formula, space group, case, method, remark, result
BiCl₃, P3̄1m, -, PBE+D3(BJ), without LO-TO splitting, maximum zone-center phonon frequency (no LO-TO splitting) 238 1/cm
Fe2CoPd, I4/mmm, -, PET-OMat-S (machine-learned potential), -, bulk elastic modulus 142 GPa
ordered GaSb₀.₂₅As₀.₅P₀.₂₅, P4̄2m, -, GW (G₀W₀@PBE), -, calculated bandgap 0.8 eV
TiGeSi₂N₄O₂, P1, +2% axial strain in the [010] direction, PBE, -, a 5.081 Å; cell length b 5.621 Å; lattice parameter c 5.502 Å; crystallographic density Dx 3.160 g/cm³; nearest-neighbor distance averaged over all atoms 1.716 Å; minimum distance from Ge to its nearest neighbors 1.794 Å